{"compound": "rhombohedral Ac1 Ba2 O6 Sb1", "space_group": "R-3", "method": "r2SCAN", "in-plane (ab) hole effective mass [m_e]": 5.2, "mh* along c [m_e]": 5.4}